tetragonal YTiHfIr2 [#119], using the YTiNbIr2 cell parameters / GGA-PBEsol / ρ_0λ along c 15.85 10⁻¹⁶ Ω m²
AgCuSb [F-43m] / DFT-LDA / c44 29.63 GPa / Poisson's ratio (Voigt–Reuss–Hill average) 0.379 / longitudinal wave velocity of the polycrystalline aggregate 3.999 km/s / aggregate shear-wave velocity V_S 1.763 km/s / Debye temperature from elastic wave velocities 223.3 K